Calculated properties

With PBEsol ΔSCF on r²SCAN+rVV10 geometries, we obtain for a C atom (in C3H9O4Si; bonded to 3 H and O; one of 2 alike) of the adsorbed product of the step O-SiMe2(OMe)* + O3 → O-SiMe(OMe)(OOOMe)* (earlier: SiMe2(OMe)2 binds at O-H and loses OMe as MeOH) on (101)-oriented α-cristobalite SiO2 with a single-silanol surface concentration of 4.9 × 10¹⁴ cm⁻² (coverage 0.61 per nm²) (remark: its lab check passed, but had no case like this; the product may have lower forms) a C 1s binding energy (referenced to the vacuum level of the adsorbate-free surface, calibrated to one measured line) of 292.10 eV.